Compound  Symmetry  Case  Theory  Volume [Å3/atom]
Fe₅Cr₃  Cmmm  -  MEAM (force field)  11.9
SnCN₂  P6₃/mmc  -  r2SCAN  16.4
strontium zirconium selenide  Pnma  -1% uniaxial deformation along [001]  PBEsol  24.8
Co₅Ta₃  Cmmm  at 16 GPa  MACE-MPA-0 (machine-learned potential)  12.4